With r2SCAN, we obtain for a neutral Mn vacancy defect (Vac_Mn) in CrMnRuSb (F-43m) (32-atom cell, chemical potentials of the pure elements) a defect formation enthalpy ΔH_f of 0.08 eV.
Calculations on AsNF2 (Cmc2_1) with HSE06+BSE yield a binding energy E_b of the lowest-energy direct exciton of 1.763 eV, an optical gap (lowest bright exciton) of 4.229 eV and a n(589 nm) with excitonic effects of 1.776.
With r2SCAN+rVV10, we obtain for the (100) surface of K2PtSb2 (Cmcm) (6.9 Å film) a conduction band minimum below the vacuum level of 1.80 eV.
Calculations on La2AgCu (Pmn2_1) with PBEsol yield a ΔH_f of -0.17 eV/atom.
With LDA, we obtain for the (10-10) face of Fe5Si (P-3m1) (slab thickness = 13.6 Å) a magnetic moment per atom of 1.66 μB per atom.
With MS0, we obtain for the (100) face of HfNbAu (P4/nmm) (slab thickness = 8.5 Å) (remark: doubtful: the average over energy may be far from the value at the Fermi level itself, and can even change the other way) a density of states N(E) averaged over approximately E_F ± 0.2 eV of 0.800 states/eV per atom.
Calculations on a two-dimensional (2D) nanosheet of Pt2SSe3 with r2SCAN yield an E_vac − E_VBM of 6.12 eV.
Calculations on Ba2WInO6 (Fm-3m) with LDA yield a density of states N(E) averaged over approximately E_F ± 0.4 eV of 0.578 states/eV per atom.